| compound | symmetry | functional | remark | theoretical E$_g$ [eV] |
|---|---|---|---|---|
| RhGeO$_4$ | Cmmm, no. 65 | hybrid DFT (HSE06) | - | 0.00 |
| Pb2Fe2OS2F2 | I4/mmm | r2SCAN+rVV10 | doubtful: the run may have ended in a false, metastable or unconverged electronic or spin state | 0.00 |